Simulation summary

| crystal | theory | remark | proportion of O atoms with CN = 3 [%] | proportion of O atoms with CN = 4 [%] | proportion of O atoms with CN = 5 [%] |
|---|---|---|---|---|---|
| amorphous ternary In-Y-O oxide, In:Y = 5:1 by atom count | r²SCAN | a learned potential made the glass; not checked against measurements | 17 | 80 | 2 |